| formula | case | method | remark | result |
|---|---|---|---|---|
| H loss from SiH3N(C(CH3)(NCH3))(CH3)* to give SiH2N(C(CH3)(NCH3))(CH3)* + H* on the Ni-terminated (100) facet of δ-Ni2Si (axis order b < a < c) | - | r²SCAN+rVV10//rev-vdW-DF2 | not checked against measurements | reaction energy relative to isolated adsorbed species, without coadsorbate interactions -0.46 eV |
| amorphous MoO3 with an OH density of 4.1 nm⁻², as a model of native Mo oxide | reaction O-H* + MoCl5 → O-MoCl4* + HCl at a full inhibitor layer of ethanol (bound by EtOH + OH* → C2H5O* + H2O; 3.4 per nm²), less one molecule per cell,, 1.46 nm² cell | r²SCAN+rVV10 | not checked against measurements; one patch of a glass that a learned potential made | final-state energy with products adsorbed, relative to reactants at infinite separation -0.94 eV |
| methylated amorphous SiO2 (a model of SiOCH), with 2.8 Si-CH3 and 1.4 OH per nm², carrying the product of O-H* + Ru(PhEt)(Et-chd) → O-Ru(PhEt)(Et-chd·H)* | reaction Ru(PhEt)(Et-chd·H)* + H2 → RuH(PhEt)(Et-chd·H)* + H* (with that H on an atom that held the fragment), 1.45 nm² cell | ωB97M-V//r²SCAN+rVV10 | not checked against measurements; a product has no bond to the surface, and might desorb; one patch of a glass that a learned potential made; other bonds change too; the slab may have a lower form | final-state energy with products adsorbed, relative to reactants at infinite separation -0.67 eV |
| the reaction AlH2Br* → AlH2* + Br* on Mo(110) | - | rev-vdW-DF2 | this method puts whole depositions too far uphill | reaction energy relative to isolated adsorbed species, without coadsorbate interactions -0.42 eV |
| ring-opening step cyclo[BBB]* → BBB* on the Ir(211) surface | - | r²SCAN+rVV10//rev-vdW-DF2 | not checked against measurements | reaction energy relative to isolated adsorbed species, without coadsorbate interactions -0.78 eV |
| OH-terminated amorphous Al2O3 (7.2 OH nm⁻²) | reaction C2H3O2* + H* → AcOH at a full inhibitor layer of acetic acid (bound by AcOH + OH* → C2H3O2* + H2O; 5.4 per nm²), 1.11 nm² cell | r²SCAN+rVV10 | this method missed its lab check on layers' densities and losses; one patch of a glass that a learned potential made; other bonds change too; the slab has a lower form | reaction energy to the separated products 1.82 eV; gaseous product desorption energy 0.51 eV |
| elementary step CH3C(CH)OH* + * → CH3C(C)OH* + H* on Ru(0001) | - | rev-vdW-DF2 | not checked against measurements | reaction energy relative to isolated adsorbed species, without coadsorbate interactions -0.46 eV |
| Br-covered W(110) (0.9 Br atoms per nm² on the terrace) | etch step *WBr + *Br → WBr2(g) (the W is an adatom, and takes Br from the terrace), 1.13 nm² cell | RPBE//r²SCAN+rVV10 | not checked against measurements; the initial surface has a lower form | energy of reaction to the adsorbed products, desorption energy not included -0.29 eV |